monoclinic In$_3$GaTe$_4$ (Pm, #6) by r2SCAN+D3(BJ) => hole mass (harmonic mean over directions) 0.184 m_e
rhombohedral Zn$_2$PI (R3m, #160), two-dimensional crystal, thickness of 3 layers by LDA (remark: doubtful) => ionization energy 4.6 eV
CuAu-ordered Ga$_2$PAs, $\mathrm{Se_{As}}$, 12.5% Se-doped by PBEsol => lattice constant a 3.930 Å, lattice constant c 5.576 Å, mean distance from the doped site to its 4 nearest neighbours 2.532 Å, change in volume per atom 0.939 %
hexagonal Ge$_3$Si$_3$N$_8$ (P$\bar{6}$, #174), neutral $\mathrm{Si_{Ge}}$, 28 atoms per supercell, pure elements as reference by r2SCAN => formation energy -2.6 eV
monoclinic ScCu$_2$AlO$_4$ (P2/m, #10), neutral $\mathrm{v_{Cu}}$ (site 2 of 2), 32 atoms per supercell, pure elements as reference by optB88-vdW (remark: doubtful: it includes the strain energy of another functional's geometry) => formation energy 1.2 eV
hexagonal Ba$_3$BAsO$_3$ (P6$_3$/mmc, #194), neutral $\mathrm{Cu_{i}}$, supercell size: 32 atoms by PBE0 (remark: doubtful) => net spin moment of the cell 0.333 μB, largest spin moment on one atom 0.014 μB
khatyrkite (Al$_2$Cu), (101) slab, t$_{film}$ = 3.8 Å by PBE => density of states within about 0.2 eV of the Fermi level 0.508 states/eV per atom
orthorhombic NbWAl$_6$ (Cmmm, #65), neutral $\mathrm{v_{Al}}$ (site 2 of 3), 32 atoms per supercell, pure elements as reference by LDA (remark: doubtful: it includes the strain energy of another functional's geometry) => formation energy 1.3 eV
ZrSe$_2$, two-dimensional crystal by r2SCAN => highest zone-centre vibration of the computed cell 260.2 cm⁻¹
B1 ZrN, (110) slab, t$_{film}$ = 11.2 Å by LDA => calculated band gap 0.0 eV; vs experimental value: bulk ZrN (NaCl type, Fm-3m): band gap 0 eV (a metal, no gap)
CoNiSi4 (P4/nmm), (100) surface, 5.6 Å film by PBEsol => work function 4.9 eV
SnGe3SeSTe2 (Pm) by GLLB-SC => mean electron effective mass 0.38 m_e